Computed values

Ba2AgO2F2 in #139; r2SCAN meta-GGA; E_form: -2.7 eV/atom
La2MnIn8 in #123; r2SCAN meta-GGA; DOS at the Fermi level: 0.37 per eV per atom
VNi4Zn3 in #123; r2SCAN meta-GGA; DOS at the Fermi level: 0.52 per eV per atom
KAlGe3O8 in #8; HSE06 hybrid DFT; computed E_gap: 5.1 eV
Ba3Pd2Cu in #62; r2SCAN meta-GGA; copper electric field gradient (V_zz): 5.81 ×10²¹ V/m²; (V_xx − V_yy)/V_zz at the Cu site: 0.12; Cu quadrupolar coupling constant C_Q (absolute value): 30.9 MHz; max. NQR freq. (Cu): 15.5 MHz
gasparite-(La) (LaAsO4); r2SCAN meta-GGA; bulk modulus B_0: 106 GPa
Cs2SiSeS2 in C2/m; r2SCAN+rVV10; conduction-band effective mass: 1.60 m₀
Na3UO4 in #139; HSE06 hybrid DFT; magnitude of the largest U magnetic moment within atomic spheres: 0.82 μ_B
NaBa2Nb5O15 in P4bm; r2SCAN meta-GGA; sodium electric field gradient (V_zz): 0.32 ×10²¹ V/m²; (V_xx − V_yy)/V_zz at the Na site: 0.00; Na quadrupolar coupling constant C_Q (absolute value): 0.801 MHz; max. NQR freq. (Na): 0.401 MHz; barium electric field gradient (V_zz): 8.85 ×10²¹ V/m²; (V_xx − V_yy)/V_zz at the Ba site: 0.62
WFe22B6 in #216; r2SCAN meta-GGA; magnetic moment on the tungsten atom: -0.61 μ_B; magnetic moment on the boron atom: -0.21 μ_B
Nb4CoSi in #124; r2SCAN meta-GGA; plasma frequency: 2.60 eV; root mean square (RMS) electron velocity on the Fermi surface: 2.15 ×10⁵ m/s; ρλ: 17.2 ×10⁻¹⁶ Ω m²; smallest intraband plasma frequency: 2.37 eV; maximum plasma frequency: 3.01 eV; product of bulk resistivity and mean free path (ρ_0λ) along the optimal axis: 13.4 ×10⁻¹⁶ Ω m²
CaPdAu4 in F-43m; r2SCAN meta-GGA; computed E_gap: 0.0 eV
Al2O3 in #160; r2SCAN meta-GGA; VB1–VB2 splitting: 0.91 eV
C14H12FNO2 in #7; r2SCAN+rVV10; b-axis electron effective mass: 21 m₀; m_e* (4° from [001]): 49 m₀
NaTl3Mn2Br9 in P-3m1; HSE06 hybrid DFT; computed single-spin-channel band gap: 4.38 eV
Y4In3Te8 in #12; r2SCAN+rVV10; resistivity–mean free path product along the worst axis: 130 ×10⁻¹⁶ Ω m²
Sc8PtSn2 in #12; r2SCAN meta-GGA; mean atomic volume: 23 Å^3/atom
In2GeS4 in #62; r2SCAN meta-GGA; b-axis hole effective mass: 0.48 m₀; m_h* along c: 1.2 m₀; a-axis hole mass m_h,a: 2.6 m₀
Fe3OF5 in #6; r2SCAN+U; average Bader charge of Fe: 1.73 e; average Bader charge of O: -1.23 e; average Bader charge of F: -0.80 e
Ti5Bi in #189; r2SCAN meta-GGA; DOS at the Fermi level: 0.98 per eV per atom
Cu2HgMnS4 in #121; r2SCAN meta-GGA; plasma frequency: 2.27 eV; root mean square (RMS) electron velocity on the Fermi surface: 3.32 ×10⁵ m/s; ρλ: 36.2 ×10⁻¹⁶ Ω m²; smallest intraband plasma frequency: 2.16 eV; maximum plasma frequency: 2.47 eV; product of bulk resistivity and mean free path (ρ_0λ) along the optimal axis: 32.5 ×10⁻¹⁶ Ω m²
Ti4NbRu in #12; r2SCAN meta-GGA; DOS at the Fermi level: 1.13 per eV per atom
VAuGa in #11; r2SCAN meta-GGA; resistivity–mean free path product along the worst axis: 45.6 ×10⁻¹⁶ Ω m²
Rh3SnB in R-3m; r2SCAN meta-GGA; n(B 2p) per atom summed over filled states: 2.2; band center ε_2p − E_F of occupied B states: -4.39 eV
CoPd3Zn4 in #123; r2SCAN meta-GGA; average QTAIM atomic volume of Co: 12.8 Å^3; average QTAIM atomic volume of Pd: 16.5 Å^3; average QTAIM atomic volume of Zn: 11.5 Å^3
Pd8ZnAl2 in #71; r2SCAN meta-GGA; nearest-neighbour Pd–Al distance: 2.56 Å; nearest-neighbour Pd–Zn distance: 2.62 Å
SrPbSe2 in #123; r2SCAN+rVV10; mean atomic volume: 30 Å^3/atom
Ti3Al4C6 in #166; r2SCAN meta-GGA; elastic tensor component C11: 408 GPa; elastic tensor component C12: 153 GPa; elastic tensor component C13: 88.7 GPa; elastic tensor component C33: 397 GPa; elastic tensor component C44: 137 GPa; elastic tensor component C14: -15.0 GPa
CsLiLa2S4 in #63; r2SCAN+rVV10; average Bader charge of Cs: 0.80 e; average Bader charge of Li: 0.87 e; average Bader charge of La: 1.92 e; average Bader charge of S: -1.38 e
SbP3O9 in #20; HSE06 hybrid DFT; computed E_g^dir: 6.19 eV; computed band gap in the presence of spin-orbit coupling: 5.87 eV; computed minimum direct band gap with spin-orbit coupling: 5.98 eV
K2CuAuBr6 in #139; r2SCAN+rVV10; average QTAIM atomic volume of K: 24.5 Å^3; average QTAIM atomic volume of Cu: 12.2 Å^3; average QTAIM atomic volume of Au: 19.9 Å^3; average QTAIM atomic volume of Br: 35.8 Å^3
Mg2NbMoO6 in #146; r2SCAN+U; energy above hull (E_hull): 30 meV/atom; mass density: 4.99 g/cm³